At the DFT (r2SCAN) level, ordered LaGe₀.₇₅Si₀.₂₅ [No. 25] shows an orbital-resolved DOS at E_F for La 5d (eV⁻¹ per La atom) of 0.67, an orbital-resolved DOS at E_F for La 4f (eV⁻¹ per La atom) of 0.081, an orbital-resolved DOS at E_F for Ge 4s (eV⁻¹ per Ge atom) of 0.026, an orbital-resolved DOS at E_F for Ge 4p (eV⁻¹ per Ge atom) of 0.19 and an orbital-resolved DOS at E_F for Si 3p (eV⁻¹ per Si atom) of 0.20.

At the DFT (r2SCAN) level, YZrCu₂Ga₂ [No. 187] shows a bulk modulus B_0 of 104 GPa.

According to r2SCAN+rVV10, Ba₂BeAs₂ [No. 72] has a dE_g/dP of -73.4 meV/GPa, a computed ∂E_g/∂(ln V) of 3.10 eV, a computed direct-gap volume deformation potential a_V of 2.79 eV and a bulk modulus of elasticity of 42.2 GPa.

At the r2SCAN+rVV10 level, Cs₂PdBr₂Cl₂ [No. 65] shows a Cl 3p orbital occupancy per atom of 5.6 and a DOS-weighted average of E − E_VBM over occupied Cl 3p states of -2.24 eV.

At the r2SCAN+rVV10 level, FrZnI₃ [No. 36] shows a Zn–I nearest-neighbor distance of 2.58 Å and a Fr–I nearest-neighbor distance of 3.99 Å.

According to DFT (r2SCAN), MgSO4 [I41/amd] has a basal-plane hole effective mass of 2.1 m_0 and a m_h* along c of 9.2 m_0.

At the DFT (r2SCAN) level, ErNiGa4 [Cmcm] shows an average partial charge on erbium by Bader partitioning of 1.54 e, an average partial charge on nickel by Bader partitioning of -0.77 e and an average partial charge on gallium by Bader partitioning of -0.19 e.

According to DFT (r2SCAN), Mn₂Fe₂NiIrAl₂ [No. 115] has a Mn-projected spin moment magnitude from a calculation with spin-orbit coupling of 3.29 μB and a Ni-projected spin moment magnitude from a calculation with spin-orbit coupling of 0.59 μB.

At the r2SCAN shifted to the HSE06 gap level, CuScS₂ [No. 12] shows a RI (long-wavelength limit) of 2.86, an electronic dielectric constant of 8.19, an index of refraction at 589 nm of 3.30, a birefringence Δn at long wavelengths of 0.110, a birefringence at 589 nm of 0.233 and an optical absorption edge at 1 μm⁻¹ (direct transitions only) of 2.51 eV.

At the DFT (r2SCAN) level, Ba(XeF2)5(AsF6)2 [Fmmm] shows an electron DOS effective mass of 1.6 m_0, a CB effective density of states at room temperature of 4.9e+19 per cm³, an energy offset of the second conduction band from the first of 0.24 eV, a hole effective mass of 3.6 m_0, a density of states effective mass of holes of 4.7 m_0 and a VB effective density of states at room temperature of 2.6e+20 per cm³.

At the r2SCAN+rVV10 level, Rb₃PaSb₃Se₈ [No. 166] shows a Rb 4p orbital occupancy per atom of 6.0, a DOS-weighted average of E − E_VBM over occupied Rb 4p states of -12.26 eV, a Pa 6d orbital occupancy per atom of 2.4, a Pa 5f orbital occupancy per atom of 1.8, a DOS-weighted average of E − E_VBM over occupied Pa 5f states of -0.99 eV and a Sb 5s orbital occupancy per atom of 2.0.

According to DFT (r2SCAN), SrRhAl5 [P4/mmm] has a V_zz at the Sr nucleus of 0.85 ×10²¹ V/m², a Sr-site field-gradient asymmetry parameter of 0.00, an absolute value of eQV_zz/h at the strontium nucleus of 6.28 MHz, a highest nuclear quadrupole resonance frequency of strontium of 1.05 MHz, a V_zz at the Rh nucleus of -1.58 ×10²¹ V/m² and a Rh-site field-gradient asymmetry parameter of 0.00.